Computed values

| Formula | Space group | System | Method | Result |
|---|---|---|---|---|
| Sr2Hf(CN2)4 | C2/m, No. 12 | - | r2SCAN | ρ 3.47 g/cm3; energy above the convex hull of competing phases 11 meV/atom; cohesive energy 6.06 eV atom⁻¹ |
| Na2AuSb | Cmcm | - | HSE06 | calculated energy band gap 0.66 eV |
| CuGe2P2 | I41/amd | compare: mixture | PBEsol against the same mixture | PBEsol energy relative to the mixture of competing phases 51 meV/atom |
| Na2TiNiH6 (sodium titanium nickel hydride) | P4mm, No. 99 | - | r²SCAN+rVV10 | formation energy -0.29 eV atom⁻¹ |